Calculated properties

## gaseous AuBr, name: gold monobromide
binary-encounter-Bethe (BEB) theory on G0W0 levels//ωB97X-D3(BJ) results
remark: not checked against measurements
total electron-impact ionization cross section at 10 eV: 0.0606 Å²
total electron-impact ionization cross section at 12 eV: 0.851 Å²
total electron-impact ionization cross section at 15 eV: 2.68 Å²
total electron-impact ionization cross section at 20 eV: 5.34 Å²
total electron-impact ionization cross section at 30 eV: 8.55 Å²
total electron-impact ionization cross section at 50 eV: 10.8 Å²

## diffusion of the pair of substitutional P and a vacancy on Al sites along the (112)[1-10] symmetric tilt grain boundary in θ-CuAl2
PBEsol results
remark: not checked against measurements; a path might leave an antisite behind; a lower path may exist
migration barrier (along [1-10]): 1.31 eV
migration barrier in the easiest direction minus the bulk's: 0.30 eV
migration barrier in the easiest direction minus the bulk's, plus the segregation energy: -0.74 eV

## gaseous TaCl3(OiPr)2⁻, doublet, anion of: trichlorodiisopropoxotantalum
ωB97X-D3(BJ) results
largest Cl-Ta-O angle: 113 degrees
O-Ta-O angle: 134 degrees

## Cu_5/θ-TaN(0001) with 1 ML NH occupying the next N sites
PBEsol results
remark: an idealized termination; the same calculation in r2SCAN+rVV10 missed its lab check; reactions weren't searched for, so a lower one may exist
energy of a form that breaks surface bonds, relative to the lowest intact form: -0.45 eV

## CH3 adlayer on Al-terminated D0₂₃ ZrAl3(110), periodic surface cell of 1.47 square nanometres
rev-vdW-DF2 results
remark: the surface itself rearranges; at best metastable in rev-vdW-DF2
work function (10.9 per nm²): 4.26 eV
mean Bader charge per adsorbate (10.9 per nm²): -0.74 e

## o-HfO2 (space group Pca21, No. 29), Si–Si complex (Si_Hf–Si_Hf), charge +1, spin 1/2, about C1 symmetry, nucleus: Hf with 7 O at 2.04 to 2.32 Å, 2.32 Å from the atom with the most spin
HSE06 results
remark: a lower, rearranged state exists; the electron may be partly the host's own
net spin on the atom (in its Voronoi cell): -0.006 electrons
net d spin on the atom (in its PAW sphere): -0.005 electrons

## low-cristobalite SiO2(101) carrying 4.9 single (Q³) SiOH groups per 100 Å², reaction O-WF3(OH)2* + H2O → O-WF2(OH)3* + HF (co-reactant's ligand exchange; following O-H* + WF6 → O-WF5* + HF and then O-WF5* + H2O → O-WF4(OH)* + HF and then O-WF4(OH)* + H2O → O-WF3(OH)2* + HF; the grafted W is bonded to one O of the surface), computational cell spanning 1.63 nm^2
r²SCAN+rVV10 results
length of the new W-O bond in the product: 1.97 Å

## amorphous mixed oxide of indium, gallium and zinc in the atomic proportions 1:2:1, Ga atom (bonded to 5 O at 1.85 to 2.14 Å), defect-free, melt-quenched sample 7
r2SCAN results
remark: such values missed their lab check; a learned potential made the glass
quadrupole coupling C_Q of ⁷¹Ga: -22.8 MHz
field-gradient asymmetry η: 0.82

## the aqueous equilibrium [Ru(C2O4)(H2O)4] ⇌ [Ru(C2O4)(OH)(H2O)3]⁻ + H⁺, ligand, in any protonation state: oxalate
r²SCAN-D4/SMD//B3LYP-D4 with 12 explicit outer waters results
remark: the same calculation in ωB97M-V/SMD missed its lab check; the method's mean absolute error on like measurements is 2.6 log units
pKa at 25 °C: 6.8

## gas-phase formation of TaH2(CH3)3 and SiH3Cl from TaH(CH3)3Cl and SiH4 via ligand exchange
ωB97M-V//ωB97X-D3(BJ) results
remark: not checked against measurements
reaction enthalpy at 298 K: 90.0 kJ/mol
Gibbs energy of reaction at 100 °C and 1 bar: 78.7 kJ/mol
Gibbs energy of reaction at 200 °C and 1 bar: 75.7 kJ/mol
Gibbs energy of reaction at 300 °C and 1 bar: 72.8 kJ/mol
Gibbs energy of reaction at 400 °C and 1 bar: 69.8 kJ/mol

## GaN(10-10), with one NH2 on each top Ga and one H on each top N, reaction N-H* + TiCl4 → N-TiCl3* + HCl (first ligand exchange), 0.99 nm² cell
HSE06-D3(BJ)//r²SCAN+rVV10 results
remark: not checked against measurements
adsorption energy before reaction (negative if bound): -2.14 eV
reaction energy (from the separated reactants to the separated products): -1.00 eV
reaction energy (from the separated reactants to the adsorbed products, before desorption): -1.51 eV
desorption energy of the gaseous product: 0.51 eV

## gaseous Se(NMe2)2, name: bis(dimethylamido)selenium
binary-encounter-Bethe (BEB) theory on G0W0 levels//ωB97X-D3(BJ) results
remark: this method missed its lab check
peak total electron-impact ionization cross section: 21.8 Å²

## a single Ru adatom at an A step (with a square microfacet), with Sn in every third site of its edge, of Ru(0001)
PBEsol results
remark: the same calculation in r2SCAN+rVV10 missed its lab check on barriers; the adatom is metastable, as it's lower once it enters or rearranges the surface; functionals disagree on its spin; the added element's arrangement is assumed
Ehrlich-Schwoebel barrier by exchange (descent saddle less terrace saddle): -0.058 eV

## amorphous gallium zinc oxide with an atomic Ga:Zn ratio of 1:1, Ga atom (bonded to 4 O; 2.97 Å from the defect) at an O vacancy (charge 0; the missing O was bonded to 1 Ga and 3 Zn; nearest metals Zn at 1.6 Å, Ga at 1.6 Å, Zn at 1.8 Å, Ga at 3.0 Å and Zn at 3.0 Å)
r2SCAN results
remark: not checked against measurements; a learned potential made the glass; with the core hole its sign may differ
initial-state Ga 1s binding-energy shift (relative to its element's mean in the defect-free film): -0.18 eV
initial-state Ga 1s binding-energy shift (relative to the same atom without the defect): -0.10 eV

## monoclinic ZrO2 (space group P21/c), C on O's site next to F on O's site, charge 0, spin 1/2, on the O site with 4 Zr at a mean 2.21 Å and the O site with 3 Zr at a mean 2.09 Å, about C1 symmetry, nucleus: Zr with 6 O at 2.08 to 2.26 Å and 1 C at 2.27 Å, 2.27 Å from the atom with the most spin
PBEsol on HSE06 geometries results
remark: this charge is never the stable one
quadrupole coupling eQVzz/h of ⁹¹Zr: -21.9 MHz
net spin on the atom (in its Voronoi cell): 0.029 electrons

## Tl-doped Si3Ge (P-4m2, 3.12% of Ge sites substituted, 3.8×10²⁰ cm⁻³), ordered-alloy model without spin-orbit coupling, periodic arrangement of neutral dopant atoms, undoped bulk r2SCAN cell dimensions
r2SCAN results
remark: not checked against measurements
Fermi level below the valence band edge (undoped host with as many holes in rigid bands): 0.187 eV
density of states at the Fermi level (undoped host with as many holes in rigid bands): 3.4e+21 per eV per cm³

## diamond cubic Si (space group Fd-3m), Pt on Si's site next to Se on Si's site, charge +1, spin 1/2, about C1 symmetry, nucleus: Se with 3 Si at 2.43 Å and 1 Pt at 2.52 Å, part of the defect, 2.52 Å from the atom with the most spin
DD-PBE0 on HSE06 geometries results
remark: sensitive to the k-mesh
net spin on the atom (in its Voronoi cell): 0.018 electrons

## intermediate formed when Al(C2H5)F2 undergoes gas-phase ligand exchange with Zn(C2H5)2 to yield Al(C2H5)2F and Zn(C2H5)F, singlet state, old and new bonds both present
ωB97M-V//ωB97X-D3(BJ) results
remark: not checked against measurements
enthalpy at 298 K relative to the separated reactants: -75.0 kJ/mol

## SiH3SiH* → SiH3* + SiH* on the Ni/Si-terminated NiSi(010) surface (b < a < c)
optB88-vdW//rev-vdW-DF2 results
remark: the same calculation in rev-vdW-DF2 missed its lab check; the saddle has no imaginary mode on a rigid slab; the saddle is mainly another motion than the bond's breaking
activation barrier from the adsorbed reactant: 0.43 eV

## bare Mo(110), C atom (bonded to N and 3 C; one of 2 alike) of intact adsorbed Mo(NtBu)2(NMe2)2, coverage 0.65 per nm²
RPBE ΔSCF on r²SCAN+rVV10 geometries results
remark: not checked against measurements; at best metastable, as a reacted form is lower
core-level C 1s binding-energy shift (relative to C bonded to N and 3 C in gaseous Mo(NtBu)2(NMe2)2, after adding the adsorbate-free surface's work function): -0.43 eV

## HfZrO4 (space group Pc), Sr on Hf's site next to Ta on Hf's site, polar orthorhombic phase, Hf and Zr in alternate (001) planes, charge -2, spin 1/2, about C1 symmetry, nucleus: Ta with 7 O at 2.02 to 2.33 Å, part of the defect and with the most spin
r²SCAN on HSE06 geometries results
remark: transition-metal guests' couplings missed their lab check; the orbital term is left out, and may be large; the isotropic part lacks core polarization; in a test radical the isotropic part was over 25% off the all-electron value
axial ¹⁸¹Ta hyperfine coupling b (A∥ = a + 2b): -60.7 MHz

## parallel bilayer of MoSi2N4 sliding from AbBcBbA BcCaCcB to AbBcBbA CaAbAaC stacking, under 2 GPa of vertical compressive stress, atomic planes lettered upward, capitals mark anions
r²SCAN+rVV10 results
remark: not checked against measurements
2D elastic constant C11 of one layer: 579.1 N/m
2D elastic constant C12 of one layer: 167.3 N/m

## free-standing Al2O3(010) (θ parent phase, C2/m, thickness of 10 cation layers), hkl in the 11.8 × 2.9 × 5.6 Å cell setting, 3 HF/64 Å² adsorbed on each face
r²SCAN+rVV10 results
remark: not checked against measurements
mean bond length in cation layer 1 (counted from the surface, mean of both faces): 1.760 Å
mean bond length in cation layer 2 (counted from the surface, mean of both faces): 1.852 Å
mean bond length in cation layer 3 (counted from the surface, mean of both faces): 1.848 Å
mean bond length in cation layer 4 (counted from the surface, mean of both faces): 1.850 Å
mean bond length in cation layer 5 (counted from the surface, mean of both faces): 1.849 Å

## amorphous InGaZnO4 surface model (OH coverage = 6.9 nm⁻²), band of the Hf-O stretch of O bonded to Hf and two Zn (mixed with the symmetric Zn-O stretch of O bonded to Hf and two Zn; one mode per cell) at the reacting site after the step O-H* + O-HfCl3* → (O)2HfCl2* + HCl (earlier: HfCl4 binds at O-H and loses Cl as HCl), slab model with a cell area of 1.2 nm²
r²SCAN+rVV10 results
remark: not checked against measurements; one small patch, and a learned potential made the glass; the product may have lower forms
infrared intensity (per cell, field normal to the surface): 48 km/mol

## free-standing monolayer 1H-MoS2 at 2% biaxial tension with two S vacancies, one in each face and as close as possible, plus one adsorbed In atom, adsorbed state, relaxed
r²SCAN+rVV10 results
remark: this method missed its lab check
distance from the sheet's mid-plane: 2.92 Å

## (CH3)2NNH2* on Rh(111) at an acac precoverage of 1.9 nm⁻², 1.57 nm² cell, acac: acetylacetonate
r²SCAN+rVV10//rev-vdW-DF2 results
remark: the same calculation in rev-vdW-DF2 missed its lab check on clean surfaces; the slab's lower magnetic state isn't used; the clean surface's cell may differ in width
change in adsorption energy from the clean surface (positive if weaker): -0.04 eV

## RuSi (ruthenium silicide) (space group Pm-3m, No. 221), under uniaxial tension along [221], all other stress components relaxed
r2SCAN results
remark: not checked against measurements; in r2SCAN an instability sets in before the peak
engineering tensile strain at the peak stress: 22.5 %

## homogeneous gas-phase protolytic reaction between SiF4 and CH3CH2OH producing SiF3OCH2CH3 and HF
CCSD(T)//ωB97X-D3(BJ) results
remark: the same calculation in ωB97M-V missed its lab check on activation energies
activation enthalpy at 298 K (from separated reactants, singlet path): 82.1 kJ/mol

## reaction Hf(MeCp)2(NH3)* → Hf(MeCp)(NH3)* + (MeCp)* on Hf/N-terminated HfN(100)
harmonic transition-state theory on optB88-vdW//rev-vdW-DF2 results
remark: the same calculation in rev-vdW-DF2 missed its lab check on barriers
log10 of the forward rate constant in s⁻¹ (200 °C): 8.3
log10 of the forward rate constant in s⁻¹ (300 °C): 9.4
log10 of the forward rate constant in s⁻¹ (400 °C): 10.2
log10 of the backward rate constant in s⁻¹ (300 °C, per site at unit coverages): 1.0

## amorphous indium zinc oxide with an atomic In:Zn ratio of 1:1, O atom (bonded to 3 In and 1 Zn; 2.88 Å from the defect) at interstitial H (charge +1; as a hydroxyl; nearest metals In at 2.6 Å, Zn at 2.6 Å, In at 2.6 Å, In at 2.7 Å and In at 3.2 Å)
LAK on r²SCAN geometries results
remark: such values missed their lab check; a learned potential made the glass
quadrupole coupling C_Q of ¹⁷O: -2.63 MHz

## regular Si-N bond adjacent to the Si3N4/Si(001) interface, 1.8 Å into the amorphous Si3N4 from interface 1, total charge 0, reaction: among the atoms of Si-N + H2, a step that breaks H-H and forms Si-H, Si-H and N-H
r²SCAN + transition-state theory with a kT/h prefactor results
remark: one path at one site in one model; a more direct path may be much lower; not checked against measurements
log10 of the zero-point-corrected forward rate per second (at 125 °C): -7.7
log10 of the zero-point-corrected forward rate per second (at 400 °C): 1.0
log10 of the zero-point-corrected reverse rate per second (at 125 °C): 8.5
log10 of the zero-point-corrected reverse rate per second (at 400 °C): 10.6

## the aqueous cleavage of the Ge-Ge bond of GeH(GeH3)2-GeH3 (a cluster model of germanium) by water (helped by NH3), 3 further explicit waters, etchant at 1 mol/L, direct path with no adduct
LC-ωPBE-D3(BJ)/SMD//B3LYP-D4 results
remark: this method missed its lab check; no saddle was found, so a constrained structure stands in for it
Gibbs energy of the first transition state relative to the separated reactants (Ge-O forms and Ge-Ge breaks, 25 °C): 138.5 kJ/mol